First-principles data

Calculations on an In atom (bonded to 6 O at 2.11 to 2.63 Å) in non-crystalline In–Ga–Zn oxide with [In]:[Ga]:[Zn] = 4:1:1 (quenched, defect-free, sample ID 5) with HSE06 on r2SCAN geometries (remark: such values missed their lab check, which had only other elements; a learned potential made the glass) yield a ¹¹⁵In NMR quadrupolar coupling parameter C_Q of 210 MHz.
With transition-state theory with Eckart tunneling on PW6B95-D3(BJ)//ωB97X-D3(BJ), we obtain for the gas-phase insertion WH2Cp2 + SiF2 → WH(SiHF2)Cp2 (remark: the same calculation in ωB97M-V missed its lab check on rates; may be far slower at low pressure) a log10 rate constant (cm3 molecule-1 s-1, 100 °C, high-P limit) of -26.2, a log10 rate constant (cm3 molecule-1 s-1, 200 °C, high-P limit) of -23.8, a log10 rate constant (cm3 molecule-1 s-1, 300 °C, high-P limit) of -22.2 and a log10 rate constant (cm3 molecule-1 s-1, 400 °C, high-P limit) of -21.1.
With PBEsol on r2SCAN geometries, we obtain for Pd migration by the vacancy mechanism in NbN (P-6m2) (on N's site, paired with a vacancy of N) (remark: not checked against measurements; the host rearranges differently round the pair and the lone vacancy) a binding energy of the solute–vacancy pair (positive values mean binding) of 0.70 eV.
With HSE06, we obtain for the complex formed by a Zn dopant on an Al site and a Mg dopant on an Al site in alpha-aluminum oxide (R-3c, #167) (charge -1, spin 1/2, about C1 symmetry, nucleus: O with 3 Al at 1.83 to 1.94 Å and 1 Zn at 1.92 Å, 3.92 Å from the atom with the most spin) (remark: HSE06, which gave the structure, may spread the hole too far) a ¹⁷O isotropic hyperfine coupling constant of -15.4 MHz, an axial component of the ¹⁷O hyperfine tensor, (A∥ − A_iso)/2 of -11.4 MHz, a ¹⁷O nuclear quadrupole coupling e²Qq/h of 2.54 MHz, a quadrupole asymmetry parameter of 0.73, a N↑ − N↓ in the atom's Voronoi cell of 0.065 electrons and a s-orbital spin population in the atom's PAW sphere of 0.002 electrons.
With RPBE on r2SCAN+rVV10 geometries, we obtain for the short-circuited Hf/wz-Ga0.67Sc0.33N/Hf heterostructure with all layers (0001)-oriented (thickness: 8 cation planes, alloy ordering: zigzag chains of the minority cation, electrodes: hcp Hf strained to the film, domain state: single) (remark: the same calculation in HSE06 missed its lab check; an interface reacted; rough, as the potential in the film isn't linear) an electron Schottky barrier height with polarization pointing away from the interface of 0.75 eV, a Φn (P pointing toward the interface) of 1.14 eV, an EF − EV at the interface that the polarisation points away from of 2.37 eV and a hole injection barrier at the electrode to which the polarization points of 1.98 eV.
Calculations on substitutional Cu on the Ga site at the Sb-core 90° Shockley partial in cubic gallium antimonide (F-43m, #216) (Burgers vector 1/6⟨112⟩, line along ⟨110⟩, glide plane (111), core structure: glide set, with the double-period reconstruction, one defect per 17.3 Å of line) with r2SCAN yield a nearest-neighbor distance of Cu at the dislocation core, charge state -2 of 2.51 Å, a Löwdin Q(Cu), core site, charge state -2 of 0.66 e, a distance of the lowest-energy site from the dislocation core centre, charge state -2 of 1.2 Å and an excess Voronoi volume, in the undecorated dislocation core, of the lowest-energy site for defect charge -2 of 2.3 %.
Calculations on the reaction Si-H* + La(iPrCp)3 → Si-La(iPrCp)2* + iPrCpH (ligand exchange on a hydrogen-ended surface) on Si(100)-(2×1), with one H on each dimer atom (1.18 nm² cell) with HSE06-D3(BJ)//r2SCAN+rVV10 (remark: crowded by its periodic images; its k-points omit Γ, so the gap may be too wide) yield a calculated HOMO–LUMO gap of the thin slab at the TS (including surface states) of 2.10 eV.
With DD-RSH-CAM, we obtain for a Gd dopant on a Sn site in inverse spinel zinc orthostannate (P4122, #91) a shortest Gd–O bond length, q = +1 of 2.19 Å, a magnitude of the Gd displacement from its lattice site for defect charge +1 of 0.27 Å, a shortest Gd–O bond length, q = 0 of 2.17 Å, a magnitude of the Gd displacement from its lattice site for defect charge 0 of 0.11 Å, a shortest Gd–O bond length, q = -1 of 2.19 Å and a magnitude of the Gd displacement from its lattice site for defect charge -1 of 0.14 Å.
Calculations on a Ga atom (neighbours O at 1.81, 1.83, 1.83 and 1.84 Å; nearest metal Ga at 3.10 Å; 2.43 Å from the defect) at interstitial H (charge +1; as a hydroxyl; nearest metals Ga at 2.4 Å, Ga at 2.5 Å, In at 2.6 Å, In at 2.6 Å and In at 2.7 Å) in amorphous oxide of In and Ga in the atomic ratio 1:1 with LAK on r2SCAN geometries (remark: such values missed their lab check; a learned potential made the glass; the sign means little, as η is near 1) yield a gallium-71 quadrupolar coupling C_Q of -12.4 MHz and a η (EFG) of 0.98.
With DD-r2SCAN, we obtain for the complex formed by a Ta dopant on a Hf site and a N dopant on an O site in monoclinic hafnia (P21/c, #14) (minimum-energy configuration at every charge state) (remark: not checked against measurements) a lowest principal value of the force dipole tensor at defect charge q = 0 (positive when it dilates the crystal) of -5.5 eV, a median of the three elastic dipole tensor eigenvalues for the defect with charge 0 (positive when the crystal tends to expand) of -2.9 eV and a highest principal component of the elastic dipole tensor, P_max (charge state 0, positive for expansion of the host) of -1.5 eV.
With HSE06 (partly with r2SCAN force constants) + T-matrix and Boltzmann transport, we obtain for B on P's site in zinc-blende InP (F-43m) (neutral, 2 unpaired electrons, 1e20 defects/cm³) (remark: the same calculation in r2SCAN missed its lab check; leaves out scattering by the defect's spin or reorientation; rough, as its electronic state depends on the k-points) a κL at 200 K of 19.8 W/m-K, a κL at 400 K of 14.0 W/m-K and a κL at 600 K of 10.9 W/m-K.
With rev-vdW-DF2, we obtain for Al(N(CH3)2) adsorbed on Al-terminated D023-ZrAl3(110) (remark: this method missed its lab check) an E_f (vs. Al(s), CH4(g), NH3(g), H2(g)) of 0.86 eV.
Calculations on the reaction Si-OH + CH3OH → Si-OCH3 + H2O of one molecule with one Si-OH bond in Si36O75H6 model of amorphous SiO2 with a 1:6 OH-to-Si ratio (at one 1.61 Å bond picked as typical, with the attacked Si bonded to 4 O, and the leaving O to 1 H and 1 Si at an angle of 127° to the bond, with the molecule beside it, before it reacts) with r2SCAN+rVV10 (remark: the glass is a bond-switching model) yield a net charge on the attacked Si by Bader partitioning of 3.26 e, an atoms-in-molecules (AIM) net charge of the leaving oxygen of -1.47 e, a Bader charge on the O atom of the molecule of -1.18 e and a Bader effective charge of the H atom that undergoes transfer of 0.62 e.
Calculations on the gas-phase ligand exchange Cu(P(CH3)3)(acac) + Al(CH3)3 → Cu(P(CH3)3)(CH3) + Al(acac)(CH3)2 (acac: acetylacetonate) with PW6B95-D3(BJ)//ωB97X-D3(BJ) (remark: not checked against measurements) yield a molar reaction enthalpy ΔrH at T = 298 K of -115.8 kJ mol⁻¹.
Calculations on a Hg dopant on a Ga site in monoclinic gallium(III) oxide (charge 0, spin 1/2, on the Ga site with 6 O at a mean 2.00 Å, about C1 symmetry, nucleus: Ga with 6 O at 1.94 to 2.04 Å, 3.13 Å from the atom with the most spin) with DD-PBE0 on HSE06 geometries (remark: the isotropic part lacks core polarization) yield an isotropic hyperfine parameter a(⁶⁹Ga) of -23.2 MHz and a ⁶⁹Ga anisotropic hyperfine parameter b (A∥ = a + 2b) of -0.29 MHz.
Calculations on the reaction Si-C + H2S → Si-SH + H-C of one molecule with one Si-C bond in a-SiOC (9 at.% C, H-free, Si42C10O64 supercell) (minimum over the sampled bonds of this type) with r2SCAN+rVV10 (remark: barely checked against measurements; the glass is a bond-switching model; probably about 0.2 eV too low, to judge by coupled cluster on molecules) yield a transition state energy ETS (referenced to the free gas and pristine glass) of 1.52 eV.
With r2SCAN+rVV10, we obtain for a single Mn adatom at a triangular-microfacet step edge (B step) on the (111) face of Pt (remark: this method missed its lab check on barriers; the slab's magnetism may be an artefact) an upper-terrace diffusion barrier (hopping) of 0.168 eV, an activation energy for adatom hopping along the foot of the step of 0.310 eV, a downhill hopping barrier across the step, from the upper edge of 0.485 eV, a ΔEES for the hopping mechanism, ETS(descent) − ETS(terrace) of 0.387 eV, an Eex for descent of the step (from the upper edge) of 0.608 eV and an Ehrlich-Schwoebel (ES) barrier, exchange mechanism, as descent saddle minus terrace saddle of 0.510 eV.
With transition-state theory on HSE06-D3(BJ)//r2SCAN+rVV10 with a CCSD(T) cluster correction, we obtain for the reaction O-Si(SiCl3)Cl2* + H2O → O-SiCl2(OH)* + SiHCl3 (co-reactant's ligand exchange; following O-H* + Si2Cl6 → O-Si(SiCl3)Cl2* + HCl; the grafted Si is bonded to one O of the surface; SiCl3 = trichlorosilyl) on α-cristobalite SiO2(101) with 4.9 single silanols per nm² (1.63 nm² cell) (remark: r2SCAN+rVV10 missed its lab check on barriers; a higher saddle may lie on the way; other bonds change too) a base-10 log of the elementary-step rate constant, in s⁻¹, from the adsorbed initial state at 300 °C of -4.6 and a base-10 log of the elementary-step rate constant, in s⁻¹, from the adsorbed initial state at 400 °C of -2.1.
With collision-limit rate theory on ωB97M-V//ωB97X-D3(BJ), we obtain for the gas-phase ligand-exchange reaction TiHF3 + BH3 → TiH2F2 + BH2F (remark: not checked against measurements; no saddle was found, and the real rate may be far lower; the pair may be trapped as a complex) an upper limit to log₁₀ k at 100 °C (high-pressure limit, k in cm³ molecule⁻¹ s⁻¹) of -17.3, an upper limit to log₁₀ k at 200 °C (high-pressure limit, k in cm³ molecule⁻¹ s⁻¹) of -15.3, an upper limit to log₁₀ k at 300 °C (high-pressure limit, k in cm³ molecule⁻¹ s⁻¹) of -14.1 and an upper limit to log₁₀ k at 400 °C (high-pressure limit, k in cm³ molecule⁻¹ s⁻¹) of -13.2.
With binary-encounter-Bethe (BEB) theory on G0W0 levels//ωB97X-D3(BJ), we obtain for gaseous FNO2 (name: nitryl fluoride) (remark: not checked against measurements) a σ_ion (total, electron impact, 15 eV) of 0.0990 Å², a σ_ion (total, electron impact, 20 eV) of 0.784 Å², a σ_ion (total, electron impact, 30 eV) of 2.41 Å², a σ_ion (total, electron impact, 50 eV) of 4.28 Å², a σ_ion (total, electron impact, 70 eV) of 5.09 Å² and a σ_ion (total, electron impact, 100 eV) of 5.46 Å².
Calculations on an In dangling bond (back-bonded to two P and one O) near the Al2O3/In-terminated InP(001) interface (0.5 Å into the InP from interface 1, the upper cation-terminated (001) face of InP against Al2O3, total charge 0, reaction: In• + H2 → In-H + H) with LC-ωPBE (remark: one path at one site in one model; not checked against measurements) yield a reaction energy ΔEr with non-interacting reactants and non-interacting products of 1.51 eV.
Calculations on an ordered monolayer of the thiol C8H18S (R-SH → RS* + ½ H2, R = octyl) on bare CoSi2(111), ending in a Si-Co-Si trilayer (3.28 molecules per nm², 2 per cell) with rev-vdW-DF2 (remark: this kind of calculation missed its lab check; such tilts were far too large) yield an average tail tilt angle from the surface normal of 55.5 °.
With r2SCAN+rVV10, we obtain for the reaction AsH3(g) + Cl* → AsH2* + HCl(g) (exchange with a surface group; the molecule's H atom bonds to the surface group's Cl atom, and the rest of the molecule stays on the surface) at a surface Ga atom on otherwise clean GaP(110) (a neighbouring P bears H, 1.25 nm² cell) (remark: so low a frequency is only rough) a transition-state ν_imag (lower bound) of 27 cm^-1.
With PW6B95-D3(BJ)//ωB97X-D3(BJ), we obtain for the gas-phase protolysis Sn(CH3)4 + CH3OH → Sn(CH3O)(CH3)3 + CH4 a molar reaction enthalpy ΔrH at T = 298 K of -56.3 kJ mol⁻¹.
With harmonic transition-state theory on optB88-vdW//rev-vdW-DF2, we obtain for the dissociation of adsorbed CH3NC(CH3)NCH into adsorbed CH3NC(CH3)NC and H on Co(0001) (remark: the same calculation in rev-vdW-DF2 missed its lab check on barriers) a log10 of the forward rate constant in s⁻¹ at 200 °C of 1.9, a log10 of the forward rate constant in s⁻¹ at 300 °C of 3.7, a log10 of the forward rate constant in s⁻¹ at 400 °C of 4.9 and a log10 of the reverse rate coefficient in s⁻¹ per surface site at 300 °C, for unit coverages of the reacting species of 1.0.
With harmonic transition-state theory on optB88-vdW//rev-vdW-DF2, we obtain for the surface reaction Mo(NH3)P(PF3)2(ads) → Mo(NH3)(PF3)2(ads) + P(ads) on the Mo/N-terminated (001) plane of β-Mo2N (remark: the same calculation in rev-vdW-DF2 missed its lab check on barriers; only an estimate, as no saddle converged) a log10 of the forward rate constant in s⁻¹ at 200 °C of 10.1, a log10 of the forward rate constant in s⁻¹ at 300 °C of 10.4, a log10 of the forward rate constant in s⁻¹ at 400 °C of 10.7 and a log10 of the reverse rate coefficient in s⁻¹ per surface site at 300 °C, for unit coverages of the reacting species of 11.5.
With HSE06//r2SCAN+rVV10, we obtain for the reaction F(g) → F(surface) on initially bare GaAs(110), after adsorbing 13.3 F per nm² (1.35 nm² cell) (remark: r2SCAN+rVV10 missed its lab check on metals; a rebuilt layer, which a real surface needn't reach) a mean differential reaction energy over the range from zero to this coverage of -4.12 eV.
With rev-vdW-DF2, we obtain for the reaction Ir(acac)(CO)2* → Ir(CH3C(O)CC(CH3)O)(CO)2* + H* on Ir(211) precovered with 2.2 B per nm² (1.82 nm² cell, acac: acetylacetonate) (remark: this method missed its lab check on clean surfaces' barriers; it binds differently on the clean surface) a change in apparent activation energy relative to the clean surface, both measured from the gas phase of 0.78 eV.
Calculations on the gas-phase ligand-exchange reaction TaH2Cl3 + SiH4 → TaH3Cl2 + SiH3Cl with transition-state theory with Eckart tunneling on ωB97M-V//ωB97X-D3(BJ) (remark: not checked against measurements) yield a log10 of the per-collision reaction probability at 100 °C in the high-pressure limit of -15.1, a log10 of the per-collision reaction probability at 200 °C in the high-pressure limit of -12.8, a log10 of the per-collision reaction probability at 300 °C in the high-pressure limit of -11.3 and a log10 of the per-collision reaction probability at 400 °C in the high-pressure limit of -10.2.
With PBEsol, we obtain for the band of the O-H stretch of hydrogen-bonded OH bonded to Si (11 modes per cell) at the reacting site before the step O-H* + HfCl4 → O-HfCl3* + HCl on 4H-SiC(0001) surface with each topmost Si atom terminated by one OH group (in-plane cell area of 1.0 nm²) (remark: not checked against measurements; an idealized termination) an out-of-plane IR intensity per cell of 100 km/mol.
With r2SCAN, we obtain for the complex formed by a W dopant on an In site and a Sn dopant on an In site in monoclinic IGZO (P2/m, #10) (cations ordered, sites In with 6 O at a mean 2.19 Å and In with 6 O at a mean 2.19 Å, net moment 1 μB at charge +3 and 2 μB at charge +2, taken in its metastable configuration at charge +2) (remark: the pair isn't bound at some charges) a total mass-weighted distortion ΔQ (+3/+2) of 1.83 amu^½ Å and a max. atomic displacement, +3/+2 of 0.13 Å.
With vdW-DF2, we obtain for ZrCl4 on the clean W-terminated WC(0001) surface (adsorbed without dissociation, 1.14/nm²) (remark: partly dissociated, with a bond stretched by over 18%; at best metastable, as a reacted form is lower in r2SCAN+rVV10) a d_min(Zr_ads-W_surf) of 2.90 Å.